* ordered LaPd₂Sb₁.₅As₀.₅ (space group P4̄m2): HISS density of states N(E) averaged over approximately EF ± 0.4 eV 0.285 states/eV per atom
* barium tungsten oxide (Ba₃W₂O₉) (space group R3̄c), Rb_Ba, 1/6 substitution: r²SCAN substitutional energy 4.8 eV